| Compound | Space group | Case | Theory | Remark | Result |
|---|---|---|---|---|---|
| Nb2TiVO8 | Cm | under biaxial strain of -2.4% in the (001) plane, other dimensions fixed | MACE-MPA-0 (machine-learned potential) | - | elastic strain energy 16.67 meV per atom; average in-plane normal stress (+ tensile, − compressive) -8.771 GPa |
| BaSrVSnO6 | P3m1 | - | PBE+U | doubtful | hole effective mass (harmonic mean over directions) 2.580 m_0 |
| B2NP | P3m1 | - | MACE-MPA-0 (machine-learned potential) | doubtful: it includes the strain energy of another functional's geometry | heat of formation 0.04 eV per atom |
| BaSb2 | P2_1/m | - | DFT (PBEsol) | - | minimum pair distance r_min around Ba sites 3.489 angstrom |